| Crystal | Space group | System | Theory | Remark | Result |
|---|---|---|---|---|---|
| (0001)-oriented β-Si3N4 with 6.0 NH2 and 6.0 NH surface species per nm² | - | band of the Ru-N stretch of NH bonded to Ru and Si (mixed with the skeletal bend at Si bonded to four N; one mode per cell) at the reacting site after the step N-H* + Ru(EtCp)(dmpd) → N-Ru(EtCp)* + Hdmpd (dmpd = 2,4-dimethylpentadienyl), 1.5 nm² supercell | r2SCAN+rVV10 | the product may have lower forms; less sure, as it couples to atoms that were held | portion of the band attributable to the stated motion 42 % |
| SiH3Cl adsorbate on Ni/Si-terminated NiSi(111) with a preadsorbed Me-amd density of 1.9 nm⁻² | - | 1.54 nm² cell, Me-amd: N,N'-dimethylacetamidinate | optB88-vdW//rev-vdW-DF2 | the same calculation in rev-vdW-DF2 missed its lab check on clean surfaces; an adsorbed state may be short-lived; the search may have missed a lower arrangement of the layer | adsorption energy ΔE_ads (exothermic negative) -0.60 eV |
| MgZnO2 | Pmc21 | P on O's site, an ordered alloy, on the 2a site with 2 Mg + 2 Zn neighbours at a mean 1.98 Å | DD-RSH-CAM | the host's gap may be too wide; this method missed its lab check | transition level (5+/3+) above Ev 3.24 eV; transition level (5+/3+) below Ec 2.49 eV; transition level (3+/+) above Ev 3.24 eV; transition level (3+/+) below Ec 2.49 eV; donor level (+/0) above Ev 3.40 eV; donor level (+/0) below Ec 2.34 eV |
| Si–N bond cleavage in Si(NH2)2(OH)-N(SiH3)2 (a silicon nitride cluster model) by HF2⁻ with NH4⁺ in aqueous solution | - | associative route in 1 M pre-associated etchant with 3 extra explicit solvent waters | r2SCAN-D4/SMD//B3LYP-D4 | this method missed its lab check; probably overstates the barrier, as another protonated group would leave first; another path, with a much lower barrier, may be taken instead; ωB97M-V's Si-N barriers are far below those from measured etch rates | ΔG‡ at 25 °C (maximum rise in G from the reactants or any prior minimum) 71.9 kJ/mol; common logarithm of the transition-state theory (TST) rate per bond per second with 1 molar pre-associated etchant at 25 °C 0.2 |
| cubic scandium oxide | Ia-3 | N_{O}–N_{O} complex, ground-state structure at each charge state q | r2SCAN meta-GGA | the supercell may bias an open shell's anisotropy; not checked against measurements | lowest principal value of the elastic dipole tensor for q = +3, EF = E_VBM (positive = expansive) 7.7 eV; second-largest principal value of the elastic dipole tensor Pij at q = +3 with the Fermi level at the valence band edge (positive sign for expansion) 14.7 eV; highest elastic dipole principal value for the defect with charge +3, Fermi level at the top of the valence band (expansion positive) 17.6 eV |
| α-cristobalite SiO2(101) with 4.9 single silanols per nm² | - | band of the symmetric Hf-N stretch of N bonded to two C and Hf (mixed with the rock of CH3 bonded to N; symmetric N-C stretch of CH3 bonded to N; one mode per cell) at the reacting site after the step Zn-O-H* + Hf(NMe2)4 → Zn-O-Hf(NMe2)3* + HNMe2 (earlier: ZnMe2 binds at O-H and loses Me as CH4, then H2O replaces the grafted group's Me with OH, releasing CH4), 1.6 nm² cell | GGA-PBEsol | the product may have lower forms | average interatomic distance in the bonds that stretch 2.035 Å |
| HfSiO4 | I41/amd | Zn on Hf's site, charge -1, spin 1/2, about Cs symmetry, nucleus: O with 1 Si at 1.63 Å and 2 Hf at 2.12 to 2.30 Å, 2.64 Å from the atom with the most spin, mean of 2 alike | DD-PBE0 on HSE06 geometries | this charge is never the stable one | isotropic part of the ¹⁷O hyperfine tensor -6.39 MHz; anisotropic ¹⁷O hyperfine coupling constant b (A∥ = a + 2b) -7.60 MHz; ¹⁷O CQ -2.62 MHz; Voronoi atomic spin population ρ 0.041 electrons |
| Si46N32C26H28 model of a-SiCN:H at 21 at% H | - | one CH4 molecule, at one cell's bottleneck, in a ring of 10 Si, 6 C and 4 N atoms, centred 1.82 Å from the nearest atom of the undisturbed glass, closest contact H to H 1.73 Å | rev-vdW-DF2 on r2SCAN+rVV10 geometries | not checked against measurements; the glass is a bond-switching model; for the intact gas, which may also react with the glass; counted from a lower form of the glass | migration barrier from the lowest-energy site to the highest saddle point on the most favorable path through the glass 1.39 eV |
| V_O near the SiO2/Si(111) interface | - | a-SiO2, 0.6 Å from interface 1, 2-Si-bonded site, EF at Si VBM, chemical potential from the O2 molecule | HSE06 hybrid DFT | one site in one model; not checked against measurements | E^f (q = +2) 6.13 eV; E^f (q = +1) 5.88 eV; E^f (q = 0) 5.00 eV |
| bare Ru(0001) surface | - | band of the bend of CH bonded to two C and Ru (mixed with the C-C stretch of CH bonded to two C and Ru; the 3rd highest in wavenumber of 7 such; one mode per cell) at the reacting site after the step C5H5* → C5H4* + H* (earlier: Cp is adsorbed alone), 1.0 nm² supercell | GGA-PBEsol | such values missed their lab check in r2SCAN+rVV10; the product may have lower forms | harmonic normal-mode frequency 1018 cm^-1 |
| aluminum arsenide (AlAs) | F-43m | strained along the (100) plane normal, no lateral cell relaxation | GGA-PBEsol | - | true stress σ at a tensile strain of 18% 16.0 GPa; true stress σ at a tensile strain of 21% 17.8 GPa; true stress σ at a tensile strain of 24% 19.3 GPa; true stress σ at a tensile strain of 27% 20.6 GPa; true stress σ at a tensile strain of 30% 21.5 GPa; true stress σ at a tensile strain of 33% 21.9 GPa |
| SiHMe3 adsorbed on amorphous Al2O3 with 7.2 F per nm² | - | not dissociated, surface concentration 0.90E14 cm-2 | r2SCAN+rVV10 | not checked against measurements; one small patch, and a learned potential made the glass; the surface is metastable, as it has a lower form | adsorbate binding energy Eb (more negative = stronger binding) -0.91 eV |
| bare tetragonal SrTiO3(001), SrO-ended | - | ordered monolayer of the carboxylic acid C11H5F17O2 (R-COOH → RCOO* + H*, R = 1H,1H,2H,2H-perfluorodecyl, H* on a surface anion), 3.3 molecules per nm², 1 per cell | r2SCAN+rVV10 on rev-vdW-DF2 geometries | not checked against measurements | monolayer formation energy per molecule from the uncoated substrate and the vapor (negative values favorable) -3.23 eV |
| 4H-SiC (space group P6₃mc) with 1.56% of the C atoms replaced by Tl (7.6×10²⁰ cm⁻³) | - | r2SCAN cell dimensions of the dopant-free crystal, periodic neutral dopants, h site 4-fold coordinated by Si, local point group 3m, spin-orbit effects excluded | LAK on r2SCAN geometries | not checked against measurements; another form is close in energy, and other methods may prefer it | calculated lowest min.-spin in-gap IB mean energy, E − E_VBM 1.44 eV; calculated bottom of the lowest-lying minority-spin impurity band within the bandgap, relative to the VBM 1.40 eV; calculated upper band edge of the lowest minority-channel dopant band within the bandgap, referenced to the VBM 1.47 eV; electron occupation of the lowest spin-down (minority) impurity band in the gap 100 %; Tl weight of the lowest minority-spin impurity band in the band gap 31 %; weight of the lowest minority-spin in-gap impurity band on the atoms neighboring Tl 27 % |
| Si(100)-(2×1), with one H on each dimer atom | - | etch step (*Si)2(*SiH)SiH + F2(g) → (*Si)2SiHF + *SiHF (F2 breaking the Si-Si dimer bond; doped with As; As in place of a subsurface Si, two bonds from the site), 1.18 nm² cell | HSE06-D3(BJ)//r2SCAN+rVV10 | a state is metallic, and so sensitive to the k-mesh; its electronic state is in doubt; its k-points omit Γ, so the gap may be too wide | calculated thin-slab bandgap (before the etch step, surface states included) 0.00 eV |
| non-defective Hf-O bond near the HfO2-on-GaAs(110) interface | - | 1.8 Å into the amorphous HfO2 from interface 1, the upper (110) face of GaAs against HfO2, total charge 0, reaction: Hf-O + H2 → Hf-H + H-O | HSE06 hybrid DFT | one path at one site in one model; the products have a lower arrangement; not checked against measurements | reverse energy barrier 0.34 eV |
| single hydrogen atom at an oxygen vacancy site in amorphous In-Sn-Zn oxide, cation ratio In:Sn:Zn = 4:1:1 | - | average over sites | HSE06 + transition-state theory with r2SCAN prefactors | a learned potential made the glass; not checked against measurements; in r2SCAN it would probably ionise first at some sites | lg(k/s⁻¹) for the lowest-barrier H jump from metal to metal at 100 °C in charge state +1 -6.9; lg(k/s⁻¹) for the lowest-barrier H jump from metal to metal at 250 °C in charge state +1 -1.1; lg(k/s⁻¹) for the lowest-barrier H jump from metal to metal at 400 °C in charge state +1 2.0 |
| non-crystalline In-Zn oxide of metal composition In:Zn = 1:3 | - | O atom (bonded to 4 Zn at 1.93 to 2.01 Å), quenched sample no. 5, free of defects | HSE06 on r2SCAN geometries | such values missed their lab check; a learned potential made the glass | ¹⁷O quadrupole coupling C_Q (eQV_zz/h) -1.23 MHz |
| amorphous Hf0.5Zr0.5O2 on amorphous SiO2 | - | Zr atom (bonded to 1 H at 1.94 Å and 6 O at 2.13 to 2.67 Å; bonded to the added H; 5.5 Å into the amorphous Hf0.5Zr0.5O2 from the interface) at interstitial H (charge -2; spin moment 1 μB; 4.5 Å into the amorphous Hf0.5Zr0.5O2 from the interface) in a stack | r2SCAN ΔSCF on HSE06 geometries | atoms' shifts narrowly missed their lab check; one small model of the interface; the mean of any spin-split line; includes a wider rearrangement of the stack | EB − ⟨EB⟩ for Zr 3d (average taken inside the amorphous Hf0.5Zr0.5O2 without the defect) -1.42 eV |
| Sn-doped antipolar orthorhombic Pbca ZrO2 with 6.25% of the cation sites occupied by Sn | - | -2% biaxial strain relative to the polar phase's (111) plane, lowest-energy orientation for this phase, one Zr30Sn2O64 SQS cell | DFT-LDA | not checked against measurements | total energy difference with respect to the Pca2_1 ferroelectric film -21.3 meV per formula unit |
| non-crystalline In-Zn oxide of metal composition In:Zn = 1:5 | - | O atom (bonded to 2 In and 2 Zn at 1.95 to 2.37 Å), quenched sample no. 4, free of defects | r2SCAN meta-GGA | such values missed their lab check; a learned potential made the glass | ¹⁷O quadrupole coupling C_Q (eQV_zz/h) -2.15 MHz; electric-field-gradient (EFG) asymmetry η 0.74 |
| zincblende SiGe | - | Hg_{Si}, an ordered alloy, charge -1, spin 1/2, about Cs symmetry, nucleus: Ge with 4 Si at 2.39 to 2.40 Å, 3.82 Å from the atom with the most spin | DD-PBE0 on HSE06 geometries | sensitive to the k-mesh; the isotropic part lacks core polarization | isotropic ⁷³Ge hyperfine constant -6.15 MHz; ⁷³Ge dipolar hyperfine constant T (A∥ = a_iso + 2T) -1.76 MHz |
| the gas-phase reaction Ru(C2H5)Cp(CO)2 + Si(OH)(OSiH3)3 → Ru(C2H5)(OH)(CO)2 + Si(OSiH3)3(cyclo[CHCHCHCHCH]) | - | second reactant: a molecular model of a lone silanol; surface modeled: silica | transition-state theory with Eckart tunneling on PW6B95-D3(BJ)//ωB97X-D3(BJ) | not checked against measurements; another of the model's groups binds in the highest saddle, which may lie too low | log10 of the high-pressure-limit rate constant (cm³ molecule⁻¹ s⁻¹) at 100 °C -46.8; log10 of the high-pressure-limit rate constant (cm³ molecule⁻¹ s⁻¹) at 200 °C -39.1; log10 of the high-pressure-limit rate constant (cm³ molecule⁻¹ s⁻¹) at 300 °C -35.2; log10 of the high-pressure-limit rate constant (cm³ molecule⁻¹ s⁻¹) at 400 °C -32.6 |
| N-doped Σ7 (111) twist grain boundary in fcc Cu | - | solute coverage 0.86 atoms/nm² | RPBE | the same calculation in r2SCAN missed its lab check | lowest segregation energy E_seg,min with respect to the most stable solute site in bulk Cu (negative if bound) -0.54 eV |